{"formula": "otherwise H-covered Si(110)", "case": "band of the rock of SiH3 bonded to Si (2 modes per cell) at the reacting site after the step Si2H6(g) → Si2H5* + H* (at two bonded surface atoms (bare Ge and bare Ge)), 1.3 nm² cell", "xc": "r²SCAN+rVV10", "remark": "the product may have lower forms", "intensity-weighted mean harmonic frequency [cm-1]": 510, "harmonic frequency with H replaced by D [cm-1]": 384}
{"formula": "amorphous SiO2 with 4.1 OH per nm²", "case": "band of the Si-O stretch of OH bonded to Si (mixed with the motion of the slab's own bonds; the lower in wavenumber of 2 such; one mode per cell) at the reacting site before the step O-H* + SiHCl3 → O-SiHCl2* + HCl, 1.5 nm² cell", "xc": "r²SCAN+rVV10", "remark": "such values missed their lab check in r2SCAN+rVV10; one small patch, and a learned potential made the glass; less sure, as it couples to atoms that were held", "harmonic frequency ω [cm-1]": 924, "harmonic frequency with H replaced by D [cm-1]": 907}